Compound  Symmetry  Theory  Phonon free energy at 50 K [meV per atom]  Phonon free energy at 100 K [meV per atom]  Phonon free energy at 200 K [meV per atom]  Phonon free energy at 298 K [meV per atom]  Phonon free energy at 600 K [meV per atom]  Phonon free energy at 1000 K [meV per atom]
Cr2PdAg2S6  C2/m, No. 12  DFT (r2SCAN)  41  37  20  -6  -127  -347
CaY2ZrO6  R3  DFT (r2SCAN)  60  59  50  34  -55  -228
MnAs2O4  P42/mbc  r2SCAN+U  60  58  46  26  -71  -256
SnCaB2S6  R-3, No. 148  DFT (r2SCAN)  56  53  39  16  -92  -291
K5Hf2F13  C2/m  DFT (r2SCAN)  43  40  25  0.0  -116  -329
Gd2SiO4Te  Pbcm, No. 57  DFT (r2SCAN)  64  62  49  28  -72  -260
vacancy-ordered double perovskite SnCs2Cl6  Fm-3m, No. 225  r2SCAN+rVV10  25  18  -8  -45  -201  -469
YbNa2GeO4  I-42m, No. 121  DFT (r2SCAN)  57  55  43  23  -77  -266
Mo2InLiO8  C2/c, No. 15  DFT (r2SCAN)  72  71  63  47  -35  -198
Mg4TeSe2S  P-4m2, No. 115  r2SCAN+rVV10  36  32  14  -14  -143  -372
IrNbS4  Pmn21, No. 31  r2SCAN+rVV10  47  45  33  13  -92  -288
K2CdSbS4H  P-1, No. 2  r2SCAN+rVV10  48  43  21  -10  -148  -388
MgNi4O8  R-3m  r2SCAN+U  83  82  77  67  3  -137
Ge(SeO3)2  P21/c  DFT (r2SCAN)  75  74  65  50  -31  -193
C14 Mn2Ti  -  DFT (r2SCAN)  39  37  25  2  -110  -317
YGeF7  P21/c, No. 14  DFT (r2SCAN)  58  56  46  27  -68  -250